bare Cu(111), ordered monolayer of the phosphonic acid C11H23O3P (R-PO(OH)2 → RPO3H* + ½ H2, R = undec-10-enyl), 3.64 molecules per nm², 1 per cell; r2SCAN+rVV10 on rev-vdW-DF2 geometries (remark: not checked against measurements); ΔE_rxn per molecule (vs uncoated surface + gas, negative if favourable): -2.47 eV; work function of the unfunctionalized surface: 4.95 eV